Computed values

bare (101) face of anatase-phase TiO2, reaction ZnEt* → Zn* + Et* (further dissociation; following ZnEt2 → ZnEt* + Et*; the grafted Zn is bonded to two O of the surface), in-plane supercell area 1.16 nm² by HSE06-D3(BJ)//r²SCAN+rVV10 (remark: not checked against measurements; a lower path may exist) => activation barrier 1.27 eV, reverse barrier 0.02 eV
Si0.5Ge0.5(100)-(2×1), with one H on each dimer atom, C atom (in C4H9O; bonded to O and 3 C) of reacted tBuOH (split into C4H9O (on Si) and H (on Ge)), coverage 0.82 per nm² by r²SCAN on r²SCAN+rVV10 geometries (remark: one random arrangement of the alloy; other products may be lower) => Bader charge of C (ground state) 0.51 e, Bader charge of C (with the core hole, counting its charge) -0.56 e, adsorbate's gain of Bader electrons with the core hole (which overstates the charge transfer) 0.15
beta-Si3N4 (10-10) (clean surface), surface N atom (bonded to 3 Si; 2.0 Å below the adsorbate-free surface's top heavy atom) beside reacted acetic acid (split into C2H3O2 (on Si) and H (on N)), surface coverage 0.76 nm⁻² by r²SCAN on r²SCAN+rVV10 geometries (remark: other products may be lower) => Bader charge of N (ground state) -2.32 e, Bader charge of N (with the core hole, counting its charge) -1.73 e
gallium on the silicon site near the interface of SiO2 on polar-face GaN, interface 2 between GaN (N face, (000-1)) and amorphous SiO2, 2.0 Å into the SiO2, mixed site with 1 N and 3 O neighbours by HSE (remark: one site in one model; this method missed its lab check) => transition level above valence band of GaN (0/-1) 1.14 eV, transition level below conduction band of GaN (0/-1) 2.07 eV, transition level above valence band of amorphous SiO2 (0/-1) 2.18 eV, transition level below conduction band of amorphous SiO2 (0/-1) 5.29 eV
amorphous indium gallium oxide with an atomic In:Ga ratio of 1:5, In atom (with a share of the trapped electrons; neighbours O at 2.17, 2.21, 2.24, 2.32 and 2.33 Å; nearest metal Ga at 2.66 Å; 1.94 Å from the defect) at an O vacancy holding one H (charge -1; as H on metal; the missing O was bonded to 1 In and 2 Ga; nearest metals Ga at 1.7 Å, In at 1.9 Å, Ga at 2.1 Å, Ga at 3.1 Å and Ga at 3.6 Å) by r²SCAN (remark: a learned potential made the glass; metals trap two of the electrons, and in HSE06 such forms are almost never as stable as charge +1) => gain of s electrons in the atom's sphere (relative to the same atom without the defect) 0.07
bimolecular oxidative-addition reaction between Ru(CO)4(g) and PH3(g) producing RuH(PH2)(CO)4(g) by ωB97X-D3(BJ) => reaction entropy at 298 K and 1 bar -152.7 J/(mol K), zero-point contribution to the reaction enthalpy 9.2 kJ/mol
Ru(0001)-(2×2) with 0.25 ML of O in hcp sites, C atom (in C14H17Ru; bonded to H, 2 C and Ru, and to Ru of the surface) of the adsorbed product of the step Ru(EtCp)2 → C14H17Ru* + H* (Ru(EtCp)2 dissociates at a C-H bond of an ethyl's CH3), surface coverage 0.99 nm⁻² by RPBE ΔSCF on r²SCAN+rVV10 geometries (remark: not checked against measurements; the product may have lower forms) => core-level C 1s binding-energy shift (relative to C bonded to H, 2 C and Ru in gaseous Ru(EtCp)2, the lower in binding energy of 2 such, after adding the adsorbate-free surface's work function) -0.21 eV
six-coordinated surface site of ScF3(100), reaction ScBr3* → Sc vacancy + ScBr3(g) at a top Sc atom (originally bonded to 6 F), 1.62 nm² slab cell by r²SCAN+rVV10 (remark: not checked against measurements; a state may be metastable; includes a rearrangement of the surface; the vacancy's form may be peculiar to r2SCAN+rVV10) => desorption energy of the etch product 4.27 eV
amorphous indium gallium oxide with an atomic In:Ga ratio of 3:1, O atom (bonded to 3 In and 1 Ga; 2.69 Å from the defect) at an O vacancy holding one H (charge -1; as H on metal; the missing O was bonded to 2 In and 2 Ga; nearest metals Ga at 1.8 Å, In at 2.3 Å, In at 2.6 Å, Ga at 3.4 Å and Ga at 3.5 Å) by HSE06 on r²SCAN geometries (remark: such values missed their lab check; a learned potential made the glass; the structure isn't a minimum in HSE06; it may ionize in a larger cell; metals trap two of the electrons, and in HSE06 such forms are almost never as stable as charge +1; includes a lasting rearrangement of the glass) => quadrupole coupling C_Q of ¹⁷O -4.34 MHz
Ga2O3 in the amorphous phase, O atom (bonded to 3 Ga; 3.35 Å from the defect) at an O vacancy (charge 0; the missing O was bonded to 3 Ga; nearest metals Ga at 1.4 Å, Ga at 1.5 Å, Ga at 2.8 Å, Ga at 3.2 Å and Ga at 3.3 Å) by r²SCAN (remark: such values missed their lab check; a learned potential made the glass) => quadrupole coupling C_Q of ¹⁷O 4.27 MHz, field-gradient asymmetry η 0.57
stibnite Sb2S3 in Pnma, Mn at the Sb position, 4c site, 5-fold coordinated by sulfur, average site–S distance 2.70 Å by r²SCAN+rVV10 (remark: this charge state isn't settled) => distance from the Mn atom to its nearest neighbour, S (charge +1) 2.21 Å, displacement of the Mn atom from the lattice site (charge +1) 0.52 Å, distance from the Mn atom to its nearest neighbour, S (charge 0) 2.41 Å, displacement of the Mn atom from the lattice site (charge 0) 0.44 Å, distance from the Mn atom to its nearest neighbour, S (charge -1) 2.40 Å, displacement of the Mn atom from the lattice site (charge -1) 0.44 Å
fluorinated (-111) facet of m-HfO2 carrying 18.3 F per square nanometre, etch step *HfF4 + *O + HF(g) + HF(g) → *HfF4-F + *O-H + HF(g) (HF splitting its H-F bond over HfF4 and O, with a second HF as the proton's relay), seven-coordinate hafnium site, initial bond distances 1.96, 1.98, 2.22 Å to oxygen and 2.01, 2.05, 2.14, 2.34 Å to fluorine, 1.31 nm² cell by rev-vdW-DF2//r²SCAN+rVV10 (remark: not checked against measurements; the surface is metastable, as it has a lower form) => co-adsorption energy of both molecules before reaction (negative if bound) -1.07 eV, reaction energy (from the separated reactants to the separated products) 0.70 eV
bixbyite In2O3, complex of Mg at the In position and Mg at the In position, charge -1, spin 1/2, on the In site with 6 O at a mean 2.18 Å and the In site with 6 O at a mean 2.19 Å, about C1 symmetry, nucleus: Mg with 6 O at 2.10 to 2.18 Å, part of the defect, 2.1 Å from the atom with the most spin by HSE (remark: this charge is never the stable one; the isotropic part lacks core polarization) => isotropic ²⁵Mg hyperfine coupling a 3.44 MHz, axial ²⁵Mg hyperfine coupling b (A∥ = a + 2b) -0.25 MHz
a-InGaZnO (In:Ga:Zn = 4:1:1), Zn atom (bonded to 4 O; 3.59 Å from the defect) at an O vacancy holding one H (charge -1; as H on metal; the missing O was bonded to 2 In, 1 Ga and 1 Zn; nearest metals Zn at 2.0 Å, In at 2.2 Å, In at 2.3 Å, Ga at 2.5 Å and Ga at 3.3 Å) by r²SCAN (remark: not checked against measurements; a learned potential made the glass; it may ionize in a larger cell; metals trap two of the electrons, and in HSE06 such forms are almost never as stable as charge +1; without the cell's charged background, about 0.2 eV higher per unit of positive charge; with the core hole its sign may differ) => initial-state Zn 1s binding-energy shift (relative to its element's mean in the defect-free film) 0.13 eV, initial-state Zn 1s binding-energy shift (relative to the same atom without the defect) -0.10 eV
Ge in Fd-3m, Ge-site Mn at a perfect (undissociated) screw dislocation, Burgers vector 1/2⟨110⟩, line along ⟨110⟩, core structure: glide set, reconstructed with a double period, one defect per 16.1 Å of line by HSE06 on r²SCAN geometries (remark: the same calculation in r2SCAN missed its lab check in Si; an electronic state is unsure) => binding energy to the dislocation (positive if they attract, Fermi level 0.17 eV above the valence band) 1.20 eV, binding energy to the dislocation (positive if they attract, Fermi level 0.42 eV above the valence band) 1.05 eV
GaN, complex of Ge at the Ga position and a missing N atom, charge +1, spin 1/2, about C3v symmetry, nucleus: Ga with 4 N at 1.94 to 1.95 Å, 5.2 Å from the atom with the most spin by PBEsol on HSE06 geometries => quadrupole coupling eQVzz/h of ⁶⁹Ga -1.20 MHz, net spin on the atom (in its Voronoi cell) 0.005 electrons
Si3H8* → SiH3SiH2* + SiH3* on the (111) face of NiSi, Ni/Si-terminated, with 1.3 iPr-amd nm⁻² preadsorbed, 1.54 nm² cell, iPr-amd: N,N'-diisopropylacetamidinate by r²SCAN+rVV10//rev-vdW-DF2 (remark: not checked against measurements; an adsorbed state may be short-lived; only a state on top of the layer, and a chemisorbed one may have been missed; it may split as it lands) => reaction energy (each species adsorbed separately) -1.81 eV
amorphous In-Ga oxide (In:Ga = 1:1), In atom (neighbours O at 2.09, 2.10, 2.14, 2.21 and 2.30 Å; nearest metal Ga at 3.13 Å; 2.06 Å from the defect) at an O vacancy (charge +1; the missing O was bonded to 1 In and 2 Ga; nearest metals Ga at 1.6 Å, In at 2.1 Å, Ga at 2.8 Å, In at 3.4 Å and Ga at 3.5 Å) by r²SCAN (remark: a learned potential made the glass) => net s spin on the atom (in its PAW sphere) 0.029 electrons, net p spin on the atom (in its PAW sphere) 0.028 electrons, net d spin on the atom (in its PAW sphere) 0.013 electrons
gas-phase dissociative electron attachment e⁻ + SiF3(NHtBu) → SiF3⁻ + NHtBu by CCSD(T)//ωB97X-D3(BJ) (remark: not checked against measurements) => thermochemical threshold energy at 0 K 2.54 eV
amorphous gallium zinc oxide with an atomic Ga:Zn ratio of 1:2, O atom (bonded to 2 Ga and 2 Zn; 3.32 Å from the defect) at interstitial H (charge -1; as a hydroxyl; nearest metals Ga at 2.3 Å, Zn at 2.4 Å, Ga at 2.6 Å, Ga at 2.7 Å and Zn at 2.8 Å) by LAK on r²SCAN geometries (remark: such values missed their lab check; a learned potential made the glass; it may ionize in a larger cell; metals trap two of the electrons, and in HSE06 such forms are almost never as stable as charge +1) => quadrupole coupling C_Q of ¹⁷O -2.14 MHz
hydroxylated α-Al2O3(0001), with 15.3 bridging OH per nm², reaction O-Ta(NMe2)4* + H2O → O-Ta(NMe2)3(OH)* + HNMe2 (co-reactant's ligand exchange; following O-H* + Ta(NMe2)5 → O-Ta(NMe2)4* + HNMe2; the grafted Ta is bonded to one O of the surface), 1.37 nm² cell by HSE06-D3(BJ)//r²SCAN+rVV10 (remark: r2SCAN+rVV10 missed its lab check on barriers; a higher saddle may lie on the way) => activation barrier (from the adsorbed state) 0.78 eV, transition-state energy (relative to the separated reactants) 0.16 eV, reverse barrier (from the adsorbed products) 1.32 eV
(101)-oriented alpha-cristobalite SiO2 with 4.9 Q3 Si-OH surface sites per nm², band of the twist of CH2 bonded to C and N (mixed with the twist of CH2 bonded to two C; the lower in wavenumber of 2 such; one mode per cell) at the reacting site after the step O-H* + SiMe3(NC4H8) → O-SiMe2(NC4H8)* + CH4, 1.6 nm² per periodic cell by r²SCAN+rVV10 (remark: not checked against measurements; the product may have lower forms) => infrared intensity (per cell, field normal to the surface) 1.3 km/mol
Si, complex of a substitutional In impurity and a substitutional In impurity, ground-state configuration in each charge state by r²SCAN => relaxation volume (charge 0) 22.6 Å³, slope of the formation energy with tensile biaxial strain in the (001) plane (charge 0) -173 meV/%, slope of the formation energy with tensile strain under uniaxial stress along [110] (charge 0, minimum over orientations) -137 meV/%, slope of the formation energy with tensile strain under uniaxial stress along [110] (charge 0, maximum over orientations) -25 meV/%
AlN, complex of B at the Al position and Sc at the Al position, charge +1, spin 1/2, about Cs symmetry, nucleus: Al with 4 N at 1.88 to 1.90 Å, 4.61 Å from the atom with the most spin, mean of 2 alike by DD-PBE0 on HSE06 geometries (remark: the isotropic part lacks core polarization) => isotropic ²⁷Al hyperfine coupling a 3.65 MHz, axial ²⁷Al hyperfine coupling b (A∥ = a + 2b) 1.19 MHz
MgZnO2:Ge (space group Pmc2₁) with Ge substituting 6.25% of Mg, [Ge_Mg] = 1.3×10²¹ cm⁻³, ordered alloy, neutral dopants in a periodic supercell, undoped r2SCAN lattice parameters, without SOC by LAK on r²SCAN geometries (remark: not checked against measurements; one dopant per cell can't show mixed charge states) => number of free carriers per dopant in the host's bands 0.00
amorphous In-Ga-Zn oxide (In:Ga:Zn = 1:1:4), O atom (bonded to 1 In and 3 Zn; 3.58 Å from the defect) at interstitial H (charge -1; as H on metal; nearest metals Zn at 1.9 Å, In at 1.9 Å, Zn at 2.2 Å, Zn at 2.5 Å and Zn at 3.2 Å) by r²SCAN (remark: not checked against measurements; a learned potential made the glass; usually not the lowest form at this charge; includes a lasting rearrangement of the glass; without the cell's charged background, about 0.2 eV higher per unit of positive charge; with the core hole its sign may differ) => initial-state O 1s binding-energy shift (relative to its element's mean in the defect-free film) -0.25 eV, initial-state O 1s binding-energy shift (relative to the same atom without the defect) -0.17 eV
IrH(PF3)4* → IrH(PF3)3* + PF3* on NH-precovered Ir(111) (5.6 NH/nm²), slab cell with a surface area of 1.61 nm² by harmonic transition-state theory on optB88-vdW//rev-vdW-DF2 (remark: the same calculation in rev-vdW-DF2 missed its lab check on clean surfaces' barriers; the layer has a lower arrangement that the search missed; the barrier may be too high, as the path starts above the reactants' lowest state; the layer rearranges into a higher form than its reference, and a lower one may exist; the search may have missed a lower arrangement of the layer; a lower path, on which other bonds change too, may exist; only an estimate, as no saddle converged; may be too fast, as any rise to the separated fragments isn't counted) => log10 of the forward rate constant in s⁻¹ (200 °C) 3.9, log10 of the forward rate constant in s⁻¹ (300 °C) 5.2, log10 of the forward rate constant in s⁻¹ (400 °C) 6.1, log10 of the reaction probability per collision from the gas (300 °C, if the layer doesn't block it) -4.2
SiH2I2* → SiH2I* + I* on the Si-terminated NbSi2(10-12) surface with 7.8 CH3/nm² preadsorbed, slab cell with a surface area of 1.53 nm² by RPBE//rev-vdW-DF2 (remark: the saddle has no imaginary mode on a rigid slab; the surface itself rearranges; the layer rearranges into a higher form than its reference, and a lower one may exist; may include a further rebuilding of the surface; any barrier to entering the layer is left out; an earlier saddle may be higher) => energy of the transition state relative to the gas-phase reactant 2.32 eV
TiAl3 in I4/mmm, He at a vacancy trap on the Al sublattice, minimum-energy site among the crystallographically distinct Al positions by r²SCAN (remark: not checked against measurements) => log10 of the vacancies per host atom needed to trap half of the He (100 °C) -36.0, log10 of the vacancies per host atom needed to trap half of the He (400 °C) -20.4, log10 of the vacancies per host atom needed to trap half of the He (800 °C) -13.2
initially bare MgO(100), with O replaced by 2 F at 5.7 per nm², recoil ejection of Mg from the surface, surface-normal outward recoil, E_r = 13.92 eV, Mg with 3 Mg-O / 2 Mg-F bonds to the surface, 2.27 Å below the topmost atom, lateral cell 1.41 nm², 0 K, one trajectory by r²SCAN molecular dynamics => kinetic energy of the Mg along the normal (at 51.69 fs) 2.05 eV, kinetic energy of the Mg along the normal (at 65.86 fs) 1.39 eV, kinetic energy of the Mg along the normal (at 82.29 fs) 1.09 eV, kinetic energy of the Mg along the normal (at 100 fs) 0.95 eV, kinetic energy of the Mg along the normal (at 118 fs) 0.85 eV
gaseous PH2Et, name: ethylphosphine by G0W0@ωB97X-D3(BJ)//ωB97X-D3(BJ) (remark: not checked against measurements) => binding energy of occupied level 9 (counted from the highest, with levels of like energy grouped) 21.4 eV, binding energy of occupied level 10 (counted from the highest, with levels of like energy grouped) 24.7 eV
MoSi2 in I4/mmm, Si vacancy by r²SCAN => relaxation volume (300-site supercell) -2.8 Å³